Calculated properties

Compound; Symmetry; Case; Functional; Surface energy [J/m²]
Sc2AlN3; Cmc21; (100) surface, 5.3 Å film; PET-OMat-S (machine-learned potential); 1.43